{"compound": "InAs", "space_group": "F4̄3m", "system": "isotropic in-plane tensile strain, (110) orientation, out-of-plane lattice spacing optimized", "method": "PBEsol", "in-plane Cauchy stress (σ1 + σ2)/2 under 12% biaxial strain [GPa]": 8.61, "in-plane Cauchy stress (σ1 + σ2)/2 under 14% biaxial strain [GPa]": 9.07, "in-plane Cauchy stress (σ1 + σ2)/2 under 16% biaxial strain [GPa]": 9.33, "in-plane Cauchy stress (σ1 + σ2)/2 under 18% biaxial strain [GPa]": 9.03}
{"compound": "hydroxyl-covered m-ZrO₂(1̄11) bearing 4.5 bridging OH/nm²", "system": "ordered monolayer of the silanetriol C8H20O3Si (O-H* + R-Si(OH)3 → O-Si(OH)2R* + H2O, R = octyl), 4.51 molecules per square nanometre, with 2 in the computational cell", "method": "rev-vdW-DF2", "remark": "this kind of calculation missed its lab check; the silanes aren't cross-linked; includes a rearrangement of the surface", "height of the monolayer's topmost atom above that of the uncoated surface, excluding hydrogen atoms [Å]": 11.1}
{"compound": "reaction NiCp(NO)* → Ni(cyclo[CCHCHCHCH])(NO)* + H* on Si-terminated NiSi2(111) precovered with 5.2 I per nm²", "system": "cell cross-section 1.15 nm^2", "method": "RPBE//rev-vdW-DF2", "ETS relative to the gas-phase reactant [eV]": 2.57}
{"compound": "non-crystalline In–Ga–Zn oxide with [In]:[Ga]:[Zn] = 3:1:1", "system": "O atom (bonded to 3 In and 1 Zn; 3.13 Å from the defect) at an O vacancy with one H 2.9 Å away (charge -1; as H on metal; the missing O was bonded to 2 In, 1 Ga and 1 Zn; the metals nearest to the vacant site are In at 1.4 Å, Ga at 1.7 Å, In at 2.5 Å, Zn at 2.5 Å and In at 3.6 Å)", "method": "r2SCAN", "remark": "not checked against measurements; a learned potential made the glass; metals trap two of the electrons, and in HSE06 such forms are almost never as stable as charge +1; without the cell's charged background, about 0.2 eV higher per unit of positive charge; with the core hole its sign may differ", "initial-state chemical shift of the O 1s binding energy from its mean in the defect-free film [eV]": 0.03, "initial-state contribution to the O 1s binding energy shift, referenced to the same atom with no defect present [eV]": 0.01}
{"compound": "Ta_3/F-TiN(111) (full F layer on the next N sites)", "system": "most stable structure found, including reactions with the surface", "method": "r2SCAN+rVV10", "remark": "it reacts with the surface, and a lower structure may well be missing; an idealized termination", "shortest Ta-Ta internuclear distance in the cluster [Å]": 2.57, "shortest bond length to surface F [Å]": 1.88, "sum of the Bader charges of the cluster atoms [e]": 1.75, "net spin magnetisation of the cluster by Hirshfeld partitioning [μ_B]": 0.0, "adhesion energy relative to the free cluster frozen in its supported geometry (positive = bound) [eV]": 9.33}
{"compound": "Cu substituting for Al at the (112)[11̄0] symmetric tilt grain boundary in θ-CuAl₂", "system": "1.21 solute atoms/nm²", "method": "r2SCAN + Landauer transport", "remark": "this method missed its lab check on pure metals' clean boundaries; may include another fault beside the boundary; a lower structure may exist; may not be converged", "segregation-induced change in GB specific resistance [fΩ m²]": -0.018, "AR [fΩ m²]": 0.570, "mean electron reflection probability [%]": 36.2, "area-normalised Landauer conductance, G/A [×10¹⁵ S/m²]": 0.6343}
{"compound": "non-crystalline In–Ga–Zn oxide with [In]:[Ga]:[Zn] = 1:4:1", "system": "O atom (of those within 4 Å) whose 1s level changes most at interstitial H (charge -1)", "method": "r2SCAN ΔSCF", "remark": "not checked against measurements; a learned potential made the glass; some sites include a lasting rearrangement of the glass; most sites probably have a lower form", "1-sigma scatter of the oxygen 1s core-electron binding energy shift (ΔCEBE) across 32 sites [eV]": 0.39}
{"compound": "a-InZnO (In:Zn = 1:2)", "system": "Zn atom (neighbours O at 1.83, 1.92 and 1.93 Å; nearest metal Zn at 2.78 Å; 2.28 Å from the defect) at an O vacancy (charge +2; the missing O was bonded to 1 In and 3 Zn; nearest metals Zn at 2.3 Å, In at 2.4 Å, Zn at 2.8 Å, Zn at 2.9 Å and Zn at 3.0 Å)", "method": "HSE06 on r2SCAN geometries", "remark": "such values missed their lab check; a learned potential made the glass", "⁶⁷Zn quadrupolar coupling constant C_Q [MHz]": 56.1, "electric field gradient asymmetry parameter": 0.46}